Calculated properties

Compound & Symmetry & Case & Method & Result \\
\hline
Zr2As3PS12 & #6 & - & DFT (PBE) & min. optical phonon freq. at Γ (imag. as negative) 50.27 1/cm \\
AlVS4 & #82 & - & DFT (PBEsol) & atomic volume 22.2 Å³ per atom \\
HfZrSe2Te2 & #6 & +2% axial strain in the [010] direction & DFT-LDA & D(E) averaged from about 0.2 eV below to about 0.2 eV above EF 0.188 states/eV per atom \\
α-CsPbCl3 & - & under biaxial strain of +1.6% in the (111) plane & DFT (PBEsol) & E_strained − E_unstrained 1.181 meV per atom; average in-plane stress (tensile positive) 0.371 GPa \\